Computed values

amorphous GaZnO_x (Ga/Zn = 5/1), Ga atom (bonded to 4 O; 3.61 Å from the defect) at interstitial H (charge -1; as H on metal; nearest metals Zn at 1.6 Å, Ga at 1.7 Å, Ga at 3.0 Å, Ga at 3.1 Å and Ga at 3.6 Å); r2SCAN (remark: not checked against measurements; a learned potential made the glass; usually not the lowest form at this charge; without the cell's charged background, about 0.2 eV higher per unit of positive charge; with the core hole its sign may differ); initial-state chemical shift of the Ga 1s binding energy from its mean in the defect-free film -0.16 eV; initial-state Ga 1s core-level binding energy shift relative to the same atom in the defect-free structure 0.05 eV
amorphous 1:4:1 indium-gallium-zinc oxide, Ga atom (with a share of the trapped electrons; neighbours O at 1.89, 1.95 and 1.95 Å; nearest metal Ga at 2.59 Å; 1.56 Å from the defect) at an O vacancy (charge 0; the missing O was bonded to 2 Ga and 1 Zn; nearest metals Ga at 1.5 Å, Ga at 1.6 Å, Zn at 2.2 Å, Zn at 3.6 Å and Zn at 3.6 Å); r2SCAN (remark: not checked against measurements; a learned potential made the glass; with the core hole its sign may differ); initial-state chemical shift of the Ga 1s binding energy from its mean in the defect-free film 0.42 eV; initial-state Ga 1s core-level binding energy shift relative to the same atom in the defect-free structure 0.30 eV
amorphous InGaO_x (In/Ga = 1/5), Ga atom (bonded to 4 O; 3.37 Å from the defect) at an O vacancy holding one H (charge +1; as H on metal; the missing O was bonded to 3 Ga; nearest metals Ga at 1.7 Å, Ga at 2.1 Å, Ga at 2.2 Å, Ga at 3.4 Å and Ga at 3.6 Å); r2SCAN (remark: not checked against measurements; a learned potential made the glass; the structure isn't a minimum in HSE06; without the cell's charged background, about 0.2 eV higher per unit of positive charge; with the core hole its sign may differ); initial-state chemical shift of the Ga 1s binding energy from its mean in the defect-free film 0.37 eV; initial-state Ga 1s core-level binding energy shift relative to the same atom in the defect-free structure 0.17 eV
amorphous Ga2O3, Ga atom (bonded to 5 O; 3.73 Å from the defect) at interstitial H (charge +1; as a hydroxyl; nearest metals Ga at 2.4 Å, Ga at 2.5 Å, Ga at 2.7 Å, Ga at 3.0 Å and Ga at 3.5 Å); r2SCAN (remark: not checked against measurements; a learned potential made the glass; includes a lasting rearrangement of the glass; without the cell's charged background, about 0.2 eV higher per unit of positive charge; with the core hole its sign may differ); initial-state chemical shift of the Ga 1s binding energy from its mean in the defect-free film 0.06 eV; initial-state Ga 1s core-level binding energy shift relative to the same atom in the defect-free structure -0.03 eV